formula; symmetry; case; expt.; method; remark; result
C8H18P2O4; C2/m; -; -; r2SCAN+D3(BJ); doubtful; hole effective mass (harmonic mean over directions) 4.445 m0
C3H20N4Te10; Fmm2; -; -; HSE06+D3; doubtful; hole effective mass (harmonic mean over directions) 3.571 m0
Mg2Cd3SeSTe3; C222_1; -; -; r2SCAN+D4; -; hole effective mass (harmonic mean over directions) 0.396 m0
BaSr2CaSb2O; I4mm; -; -; v2-sregTM; doubtful; hole effective mass (harmonic mean over directions) 0.302 m0
C8H4P2; P2_1/c; -; -; DFT-LDA; -; hole effective mass (harmonic mean over directions) 1.614 m0
HfTiMo2O10; P-1; -; -; r2SCAN+rVV10; doubtful; hole effective mass (harmonic mean over directions) 0.657 m0
NaAlSTe; I2_12_12_1; -; -; r2SCAN meta-GGA; doubtful; hole effective mass (harmonic mean over directions) 1.197 m0
yellow HgI2; Cmc2_1; -; HgI2 (phase not stated): hole mass = 1.025 m_e (in the basal plane, polaron mass, at 5 K or lower, cyclotron resonance); r2SCAN+D3(BJ); doubtful; hole effective mass (harmonic mean over directions) 0.900 m0
MoO3-II; P21/m; +4.5% shear strain between [100] and [010]; -; r2SCAN meta-GGA; -; "hole effective mass (harmonic mean over directions) 1.762 m0; median of the optical transition energies 5.869 eV"
Ga2In3N5; C2/m; -; -; r2SCAN meta-GGA; -; hole effective mass (harmonic mean over directions) 0.582 m0
CdBi2O4; C2/m; -; -; r2SCAN+rVV10; -; hole effective mass (harmonic mean over directions) 1.033 m0
GaSbAl4N2P4; Cm; -; -; DFT (PBEsol); -; "hole effective mass (harmonic mean over directions) 0.735 m0; Hill shear modulus 42.54 GPa; Young's modulus (Voigt–Reuss–Hill average) 110.9 GPa; ν (Hill average) 0.303; longitudinal sound speed in the polycrystalline material 6.546 km/s"
SiH8; I-4m2; P = 2 GPa; -; rev-vdW-DF2; -; hole effective mass (harmonic mean over directions) 1.828 m0
Na4HgP2; R-3m; uniaxial strain ε = -1.5% along [0001]; -; PBEsol+D3(BJ); -; hole effective mass (harmonic mean over directions) 0.730 m0
Cs2InCl5; P4/mmm; +1% uniaxial strain along [100]; -; HSE06 hybrid DFT; doubtful; hole effective mass (harmonic mean over directions) 1.941 m0
C2N2O6S2; C2/c; P = 1.5 GPa; -; DFT-LDA; doubtful; hole effective mass (harmonic mean over directions) 6.725 m0
SiF4; C2/c; +2% biaxial strain in the (001) plane; -; rVV10; doubtful; hole effective mass (harmonic mean over directions) 7.310 m0
Cd3Zn3S2Se4; Pm; biaxially strained by -0.8% in the (001) plane; -; r2SCAN meta-GGA; -; "hole effective mass (harmonic mean over directions) 0.346 m0; E(ε) − E(0) 1.200 meV per atom; average in-plane stress (σ_xx + σ_yy)/2 (tensile > 0) -0.863 GPa"
fergusonite LuNbO4; C2/c; +2% uniaxial strain along [010]; -; DFT (PBEsol); -; "hole effective mass (harmonic mean over directions) 1.740 m0; E(ε) − E(0) 2.863 meV per atom; uniaxial stress (tension positive) 3.844 GPa"
As2SeSBr2; Pm; -; -; r2SCAN+rVV10; -; hole effective mass (harmonic mean over directions) 1.123 m0
LaHI2; P63/mmc; -; -; r2SCAN-L; -; hole effective mass (harmonic mean over directions) 2.295 m0
C16H8O3; P2_12_12_1; -; -; rVV10; doubtful; hole effective mass (harmonic mean over directions) 6.165 m0
In2Ga2GeO8; C2/m; biaxially strained by -3% in the (001) plane; -; DFT (PBEsol); doubtful; hole effective mass (harmonic mean over directions) 4.081 m0
W3MoSe6Te2; Pmm2; -; -; rev-vdW-DF2; doubtful; hole effective mass (harmonic mean over directions) 0.628 m0